Within r2SCAN, BaAl2 in Imma is found to have a total magnetic moment per atom of 0.00 μB per atom.
Within RPBE, the (001) surface of Mn9Cu2Al5 in P4mm (slab: large) is found to have an E_ad of H using RPBE of -0.17 eV, an E_ad of N using RPBE of -0.79 eV and a RPBE adsorption energy difference E_ads(H) − E_ads(N) of 0.63 eV.
Within r2SCAN, ScHf2N in R-3m is found to have a mass density of 10.19 g cm⁻³, an energy above the lowest-energy combination of other phases of 24 meV/atom, a cohesive energy (E_coh) of 6.46 eV atom⁻¹ and a D(E_F) of 0.35 per eV per atom.
Within r2SCAN, the (211) surface of L12 Pd3Sn in Pm-3m is found to have a surface energy per unit area of 1.48 J/m2.
Within r²SCAN+rVV10, Hf3W5Se10Cl6F6 in Amm2 is found to have a total magnetic moment per atom of 0.00 μB per atom.
Cs2MgCd2Te4 in Ibam was studied in r²SCAN+rVV10, where its average volume per atom equals 37.6 Å³ per atom.
Within HSE06+D3, P2Te3 in P21/c is found to have a ΔE_f of 0.14 eV atom⁻¹.
W2Se3S4 in P1 (no spin) was studied in r²SCAN+rVV10, where its average volume per atom equals 22.7 Å³ per atom.
Within r2SCAN, KB3SeO7 in P2_1/c is found to have a hole polaron level above the VBM of 1.78 eV and a stabilisation energy of the self-trapped hole relative to the delocalised hole of 0.74 eV.
Ba2CaH6 in Fm-3m was studied in r2SCAN, where its mass density equals 3.48 g cm⁻³, its energy above the lowest-energy combination of other phases equals 191 meV/atom and its cohesive energy (E_coh) equals 2.70 eV atom⁻¹.
Within r2SCAN, MoNiPt in Pmmn is found to have a total magnetic moment per atom of 0.00 μB per atom.
Within HSE06, Lu2TiO5 in Cmcm is found to have a calculated VBM–CBM gap of 4.82 eV.